Calculated properties

α-cristobalite SiO2(101) with a single-silanol density of 4.9 × 10^14 cm⁻², etch step (*NH)2(*O)SiF + HF(g) + H2O(g) → (*NH)(*O)SiF2···*NH2 + H2O(g) (HF adding across the Si-N back bond, with H2O as the proton's relay; NH in place of two of the site's O neighbours), 1.63 nm² cell by r2SCAN+rVV10 (remark: this method missed its lab check on barriers) → activation barrier (from the adsorbed state) 0.86 eV, transition-state energy (relative to the separated reactants) -0.45 eV, reverse barrier (from the adsorbed products) 0.57 eV
Si(100)-(2×1) with H-Si-Si-H surface dimers (one H per dimer atom), reaction Si-H* + SiH3Cl → Si-SiH3* + HCl, 1.18 nm² cell by HSE06-D3(BJ)//r2SCAN+rVV10 (remark: r2SCAN+rVV10 missed its lab check on barriers) → activation barrier (from the adsorbed state) 1.83 eV, transition-state energy (relative to the separated reactants) 1.44 eV